* zirconium rhodium arsenide (ZrRhAs) [F-43m]: HSE06 calculated band gap 1.74 eV
* HfPtSe<sub>3</sub>Te [P3m1]: HSE06+D3(BJ) density of states within about 0.2 eV of the Fermi level 0.094 states/eV per atom
* Sc-Pt-Cd compound ScPt<sub>2</sub>Cd [Fmmm]: r²SCAN volume 17.0 Å³ per atom
* In<sub>4</sub>Al<sub>2</sub>N<sub>5</sub>Sb [P3m1]: r²SCAN formation energy -0.23 eV per atom
* Mg3ZnSi2O8 [P-3m1]: SCAN+rVV10 mean electron effective mass 0.40 electron masses
* Pd-Cu-Zn compound Pd<sub>3</sub>CuZn<sub>2</sub> [P4/mmm]: HSE06 density of states within about 0.4 eV of the Fermi level 0.218 states/eV per atom
* indium monosulfide [R-3m], +3% shear, axes [11-20] and [0001]: LDA lowest optical phonon at the zone centre (negative if imaginary) 45.63 cm⁻¹
* vanadium tin oxide (VSnO<sub>4</sub>) [I4<sub>1</sub>md]: vdW-DF-cx formation energy -2.09 eV per atom
* BeZn4Se3Te2 [Imm2], -1.5% uniaxial strain along [010], other dimensions held: GGA-PBEsol lowest optical phonon at the zone centre (negative if imaginary) 43.87 cm⁻¹, mean electronic relative permittivity 7.849, long-wavelength refractive index (mean over directions) 2.801
* Li<sub>2</sub>HgSiTe<sub>4</sub> [I-42m]: HSE06 formation energy -0.56 eV per atom
* ordered Al<sub>0.75</sub>In<sub>0.25</sub>Sb [P-43m]: r²SCAN volume 30.8 Å³ per atom
* ordered W<sub>0.5</sub>Mo<sub>0.5</sub>Al [Pmmm]: optB88-vdW (remark: doubtful) mean Fermi velocity 5.717 10⁵ m/s
* Ta4Cr [R-3m]: HSE06 calculated band gap 0.00 eV
* TiPdCuGa [F-43m]: HSE12s density of states within about 0.2 eV of the Fermi level 0.318 states/eV per atom, mean Fermi velocity 4.387 10⁵ m/s, shear modulus (Hill average) 40.33 GPa, Young's modulus (Hill average) 111.5 GPa, elastic constant C11 170.5 GPa, elastic constant C12 151.6 GPa
* Ni-Ag-In compound NiAgIn<sub>4</sub> [P4/mmm]: BLYP bulk modulus 40 GPa
* RbPBr<sub>6</sub> [C2/m]: HSE06 formation energy -0.68 eV per atom